{"formula": "Be2ZnF6", "sg": "C222", "xc": "SevenNet-l3i5+D3(BJ) (machine-learned potential)", "formation energy [eV/atom]": -2.90}
{"formula": "orthorhombic InGaAlAsSb2", "sg": "C222", "xc": "DFT-PBEsol", "volume [Å³/atom]": 22.8}
{"formula": "cubic Th-Pd-Sn compound ThPdSn", "sg": "F-43m", "xc": "rev-vdW-DF2", "theoretical smallest direct gap [eV]": 0.458}
{"formula": "trigonal TiTaNbC3 (titanium tantalum niobium carbide)", "sg": "P3m1", "case": "neutral niobium antisite on the titanium site, 24-atom simulation cell", "xc": "revPBE", "density of states within about 0.4 eV of the Fermi level [states/eV per atom]": 0.340}